Calculated properties

low-density amorphous structure of InGaZnO$_4$ at 4.75 grams per cubic centimetre, Ga atom (bonded to 4 O at 1.83 to 1.97 Å), sample 8, generated by quenching, no defect introduced / HSE06 on r2SCAN geometries (remark: such values missed their lab check; a learned potential made the glass) / quadrupole coupling C_Q of ⁷¹Ga: 22.3 MHz